crystal; system; theory; remark; Rh 3d5/2 core-level binding energy (CLBE, Fermi-level reference, aligned to one measured peak) [eV]; Rh 3d5/2 binding energy shift relative to the substrate peak [eV]
bare Rh(111); "surface Rh atom (bonded to 9 Rh, and to C and Si of the adsorbate; 0.2 Å above the adsorbate-free surface's top heavy atom; one of 2 alike) beside reacted SiMe3(NHSiMe3) (split into C4H13NSi2 (on Rh) and 2 × CH3 (on Rh)), coverage 1.01 per nm²"; PBEsol ΔSCF on r2SCAN+rVV10 geometries; "its lab check passed, but had no case like this; other products may be lower"; 307.25; 0.03